Calculations on a free-standing (011) film of 8 cation layers cut from polar orthorhombic (Pca21) Hf0.5Zr0.5O2 (polar axis c, Hf and Zr in alternate planes, with 2 H2O taken up on each face and 1 × (H⁺ taken off on the positive face and H⁺ added on the negative face) per 37 Å² cell) with r2SCAN+rVV10 (remark: not checked against measurements) yield a mean bond length of H2O bound to 1 cation (at the polarization's negative face) of 2.29 Å and a mean Bader charge of H2O bound to 1 cation (at the polarization's negative face) of 0.03 e.

With r2SCAN+rVV10, we obtain for a slab model of the monoclinic ZrO2 (001) surface (P21/c, free-standing, 8 cation layers) (with 2 H2O taken up on each face per 27 Å² cell) (remark: not checked against measurements) a mean bond length of H2O bound to 1 cation (at the surface) of 2.38 Å and a mean Bader charge of H2O bound to 1 cation (at the surface) of 0.01 e.

Calculations on a free-standing (101) slab of polar orthorhombic (Pca21) HfO2 with 8 cation layers (polar axis c, with 2 H2O taken up on each face and 1 × (H⁺ taken off on the positive face and H⁺ added on the negative face) per 36 Å² cell) with r2SCAN+rVV10 (remark: not checked against measurements) yield a mean bond length of H2O bound to 1 cation (at the polarization's negative face) of 2.25 Å and a mean Bader charge of H2O bound to 1 cation (at the polarization's negative face) of 0.02 e.